monoclinic Cl6CoCsY (space group C2) / r2SCAN+U+rVV10 / density-of-states mass of conduction electrons: 11 m_0 / effective density of states for electrons at room temperature: 9.7e+20 cm^-3 / energy distance to the next-lowest conduction band with the same spin orientation: 0.61 eV / energy distance to the bottom of the conduction band of opposite spin: 1.60 eV / hole effective mass: 8.5 m_0 / valence-band density-of-states effective mass: 6.5 m_0
SrCuScTe2S (space group Cmcm) / DFT-r2SCAN / density-of-states mass of conduction electrons: 0.55 m_0 / effective density of states for electrons at room temperature: 1e+19 cm^-3 / energy offset of the second conduction band from the first: 0.34 eV / hole effective mass: 0.45 m_0 / valence-band density-of-states effective mass: 0.60 m_0 / VB effective density of states at room temperature: 1.2e+19 cm^-3
monoclinic Be2F5Fr (space group C2) / DFT-r2SCAN / density-of-states mass of conduction electrons: 0.50 m_0 / effective density of states for electrons at room temperature: 8.9e+18 cm^-3 / energy offset of the second conduction band from the first: 2.12 eV / hole effective mass: 7.6 m_0 / valence-band density-of-states effective mass: 14 m_0 / VB effective density of states at room temperature: 1.3e+21 cm^-3
monoclinic BrCaCrO2 (space group C2/m) / r2SCAN+U / density-of-states mass of conduction electrons: 9.6 m_0 / effective density of states for electrons at room temperature: 7.5e+20 cm^-3 / energy distance to the next-lowest conduction band with the same spin orientation: 0.33 eV / hole effective mass: 3.4 m_0 / valence-band density-of-states effective mass: 11 m_0 / VB effective density of states at room temperature: 9.7e+20 cm^-3
monoclinic BF3OPb (space group P2_1/c) / r2SCAN+rVV10 / density-of-states mass of conduction electrons: 0.95 m_0 / effective density of states for electrons at room temperature: 2.3e+19 cm^-3 / energy offset of the second conduction band from the first: 0.11 eV / hole effective mass: 2.7 m_0 / valence-band density-of-states effective mass: 4.4 m_0 / VB effective density of states at room temperature: 2.3e+20 cm^-3
Sr6La2Al5Ta3O24 (space group R-3m) / DFT-r2SCAN / density-of-states mass of conduction electrons: 2.4 m_0 / effective density of states for electrons at room temperature: 9.4e+19 cm^-3 / energy offset of the second conduction band from the first: 0.00 eV / hole effective mass: 2.8 m_0 / valence-band density-of-states effective mass: 3.2 m_0 / VB effective density of states at room temperature: 1.4e+20 cm^-3
monoclinic Ho2K3SmTe6 (space group C2/m) / r2SCAN+rVV10 / density-of-states mass of conduction electrons: 1.3 m_0 / effective density of states for electrons at room temperature: 3.9e+19 cm^-3 / energy offset of the second conduction band from the first: 0.24 eV / hole effective mass: 0.52 m_0 / valence-band density-of-states effective mass: 1.0 m_0 / VB effective density of states at room temperature: 2.5e+19 cm^-3
Rb2KZnCl5 (space group I4/mcm) / r2SCAN+rVV10 / density-of-states mass of conduction electrons: 0.45 m_0 / effective density of states for electrons at room temperature: 7.6e+18 cm^-3 / energy offset of the second conduction band from the first: 1.38 eV / hole effective mass: 6.9 m_0 / valence-band density-of-states effective mass: 14 m_0 / VB effective density of states at room temperature: 1.3e+21 cm^-3
orthorhombic CuF8Li2Ru (space group Cmmm) / DFT-r2SCAN / density-of-states mass of conduction electrons: 15 m_0 / effective density of states for electrons at room temperature: 1.5e+21 cm^-3 / energy distance to the next-lowest conduction band with the same spin orientation: 0.06 eV / hole effective mass: 4.3 m_0 / valence-band density-of-states effective mass: 11 m_0 / VB effective density of states at room temperature: 9e+20 cm^-3
tetragonal CaCdF6Fe (space group P4_2nm) / r2SCAN+U / density-of-states mass of conduction electrons: 0.35 m_0 / effective density of states for electrons at room temperature: 5.2e+18 cm^-3 / energy distance to the next-lowest conduction band with the same spin orientation: 1.31 eV / energy distance to the bottom of the conduction band of opposite spin: 0.18 eV / valence-band density-of-states effective mass: 17 m_0 / VB effective density of states at room temperature: 1.8e+21 cm^-3
triclinic Br6NaTiTl2 (space group P-1) / r2SCAN+U+rVV10 / density-of-states mass of conduction electrons: 2.6 m_0 / effective density of states for electrons at room temperature: 1.1e+20 cm^-3 / energy distance to the next-lowest conduction band with the same spin orientation: 0.01 eV / energy distance to the bottom of the conduction band of opposite spin: 0.64 eV / hole effective mass: 3.5 m_0 / valence-band density-of-states effective mass: 3.7 m_0
hexagonal BrClHY (space group P-6m2) / r2SCAN+rVV10 / density-of-states mass of conduction electrons: 5.4 m_0 / effective density of states for electrons at room temperature: 3.1e+20 cm^-3 / energy offset of the second conduction band from the first: 0.02 eV / hole effective mass: 2.6 m_0 / valence-band density-of-states effective mass: 4.8 m_0 / VB effective density of states at room temperature: 2.6e+20 cm^-3